{"formula": "amorphous InGaZnO4 with 6.9 OH per nm²", "case": "surface Ga atom (bonded to 4 O, and to O of the adsorbate; 2.6 Å below the adsorbate-free surface's top heavy atom) beside intact adsorbed EtOH, coverage 0.86 per nm²", "xc": "r2SCAN ΔSCF on r2SCAN+rVV10 geometries", "remark": "its lab check passed, but had no case like this; one small patch, and a learned potential made the glass; the surface is metastable, as it has a lower form; its calibration, in a metal, may not carry over", "Ga 2p3/2 binding energy (referenced to the vacuum level of the adsorbate-free surface, calibrated to one measured line) [eV]": 1122.21}